Q: What does hybrid DFT (HSE06) give for a defect pair of a substitutional Sn atom and a C interstitial in carbon (Fd-3m) (remark: Sn_C–C_i(-2) may not be converged)?
A: The binding energy for $\mathrm{Sn_{C}}^{0}$ + $\mathrm{C_{i}}^{-2}$ → ($\mathrm{Sn_{C}}$-$\mathrm{C_{i}}$)$^{-2}$ (isolated defects minus complex) is 3.34 eV.

Task: estimate the r²SCAN with HSE06 band edges result for a missing O atom in Sr$_{4}$Ta$_{2}$O$_{9}$ (P6$_{3}$/m) (site multiplicity 12, Wyckoff letter i, coordinates 0.08, 0.35, 0.6).
Answer: charge-state transition level (−1/−2) referenced to the VBM 5.63 eV and charge-state transition level (−1/−2) under the CBM 0.25 eV

Task: estimate the r²SCAN+rVV10 result for a randomly mixed alloy of CuGaSe$_{0.5}$Te$_{1.5}$ (I-42d).
Answer: enthalpy of formation -0.37 eV per atom

Task: estimate the r²SCAN+U result for a randomly mixed alloy of SrBaTi$_{6}$O$_{13}$ (C2/m).
Answer: mean magnitude of m$_{s}$(Ti) inside atomic spheres 0.17 μ_B

Task: estimate the r²SCAN+rVV10 result for the (01-18) surface of PbSnTe2 (R3m) (ending in Te over Sn, from the bulk band edges).
Answer: ionisation energy 4.55 eV

Q: What does hybrid DFT (HSE06) give for the CaC2-type barium peroxide(001) surface (O termination above Ba, from the bulk band edges)?
A: The ionisation energy is 5.41 eV.

Q: What does hybrid DFT (HSE06) give for a defect pair of an In dopant on a Ga site and a missing Ga atom in gallium nitride (remark: In_Ga–v_Ga can rearrange into a lower defect)?
A: The binding energy for Fermi energy at mid-gap (isolated defects minus complex) is 0.07 eV, the binding energy for Fermi energy at the conduction band edge (isolated defects minus complex) is 0.03 eV and the binding energy for neutral pair from neutral constituents (isolated defects minus complex) is 0.01 eV.

Q: What does r²SCAN with HSE06 band edges give for a Bi dopant on a Si site in alpha-quartz silica (P3$_{2}$21)?
A: The number of singly occupied orbitals in the +1 charge state is 0.00, the number of singly occupied orbitals in the 0 charge state is 1 and the number of singly occupied orbitals in the -1 charge state is 0.00.

Task: estimate the hybrid DFT (HSE06) result for the SnGeS$_{3}$(010) surface (P2$_{1}$/c) (S termination above Sn, from the bulk band edges).
Answer: electron affinity 3.72 eV

Task: estimate the hybrid DFT (HSE06) result for the α-BaZr(PO$_{4}$)$_{2}$(100) surface (C2/m) (O termination above O and P, from the bulk band edges).
Answer: ionisation energy 10.49 eV

Task: estimate the r²SCAN+rVV10 with HSE06 band edges result for a missing S atom in SrLaAgSe$_{2}$S (Cmcm) (at the allowed chemical potentials that minimize its formation energy) (remark: further charges may be stable).
Answer: E$_{form}$ (E$_{F}$ at midgap) 2.91 eV

Q: What does DFT (r2SCAN) give for the PdZrF$_{6}$(01-12) surface (R-3) (F termination above 2 F)?
A: The μ$_{loc}$ (topmost Pd atoms) is 1.41 μ_B.